1. BaMg$_2$Ag$_2$Ga$_2$ in #166, (10-11) slab, 3.9 Å film: DFT-PBEsol calculated E$_g$ 0.00 eV
2. V$_2$MoSi in #131, $\mathrm{Va_{Mo}}^{0}$ defect, 32-atom cell, from the pure elements: PET-OMat-S (machine-learned potential) energy of formation 2.31 eV
3. body-centered cubic Sr, $\mathrm{O_{i}}^{0}$ defect, 32-atom cell, from the pure elements: MACE-MPA-0 (machine-learned potential) energy of formation -5.35 eV
4. Ti2TaNbC3 in R3m, neutral Ti-on-Ta antisite, 28-atom cell, from the pure elements: r2SCAN+SOC (remark: doubtful: it includes the strain energy of another functional's geometry) energy of formation -0.53 eV
5. TiIr$_5$ in #65: DFT-r2SCAN average volume per atom 14.3 Å³ per atom
6. BaYPt$_2$P$_2$ in #164: DFT-PBEsol (remark: without LO-TO splitting) highest optical phonon frequency at Γ 314 cm⁻¹
7. NaCN$_4$H$_3$O in #51, freestanding sheet, 2 layers: DFT (LDA) ionization energy 6.81 eV
8. Ca$_2$HfIr$_3$ in #194, $\mathrm{W_{Hf}}$ defect, 25% W: r2SCAN-L mean density of states in a window of roughly ±0.4 eV centred on E$_F$ 0.616 states/eV per atom
9. Ni$_2$Al$_2$Se$_5$ in #164: PBEsol+DMFT (remark: not the ground state) largest persistent d-electron local moment in the paramagnet 0.284 μ_B, largest instantaneous d-shell moment m$_{inst}$ 1.085 μ_B, mass enhancement m*/m 1.603
10. LiNi$_2$Si in #225, (1 1 0) slab, 7.7 Å film: DFT-HSE06 mean density of states in a window of roughly ±0.2 eV centred on E$_F$ 0.309 states/eV per atom
11. Sn$_5$Te$_6$ in #12, $\mathrm{In_{Sn}}$ defect (site 1 of 3), 1 in 15: rev-vdW-DF2 mean density of states in a window of roughly ±0.4 eV centred on E$_F$ 0.485 states/eV per atom
12. Ba$_3$Mg$_2$Al$_7$ in #12: MS-B86bl mean density of states in a window of roughly ±0.4 eV centred on E$_F$ 0.431 states/eV per atom